| crystal | symmetry | functional | result |
|---|---|---|---|
| NbMoS4 | P-6m2, #187 | r2SCAN+D3(BJ) | calculated density 4.706 g/cm³; nearest-neighbor distance averaged over all atoms 2.436 Å; a 3.251 Å; unit cell dimension c 12.22 Å; Nb-site bond length averaged over the 6 nearest neighbours 2.453 Å |
| ZrSSe | P-3m1, #164 | PBE+D3(BJ) | calculated density 4.850 g/cm³; nearest-neighbor distance averaged over all atoms 2.598 Å; a 3.688 Å; unit cell dimension c 11.76 Å; Zr-site bond length averaged over the 6 nearest neighbours 2.622 Å |
| CoMn | P-6m2, #187 | PBEsol | calculated density 9.351 g/cm³; nearest-neighbor distance averaged over all atoms 2.410 Å; a 2.445 Å; unit cell dimension c 3.907 Å; Mn-site bond length averaged over the 6 nearest neighbours 2.410 Å |
| CuPt-ordered InAs0.5Sb0.5 | - | PBE | calculated density 5.411 g/cm³; nearest-neighbor distance averaged over all atoms 2.722 Å; a 4.521 Å; unit cell dimension c 22.17 Å; In-site bond length averaged over the 4 nearest neighbours 2.771 Å |